Simulation summary

| Formula | Symmetry | System | Theory | Remark | Result |
|---|---|---|---|---|---|
| ilmenite-type zinc metagermanate | No. 148 | -1.2% biaxial strain in the (0001) plane | DFT-r2SCAN | without LO-TO splitting | highest optical phonon frequency at Γ 722 cm-1 |
| MgY4Se7 | No. 8 | +2% uniaxial strain along [010] | DFT-HSE06 | - | calculated Eg (direct) 1.954 eV |
| CsRbCaBrI3 | No. 44 | on the lattice of CsRbCaClI3 | DD-RSH-CAM | - | calculated energy band gap 6.44 eV |
| Mg4RhPd2Au | No. 166 | -2% uniaxial strain along [0001] | DFT-HSE06 | - | calculated energy band gap 0.00 eV |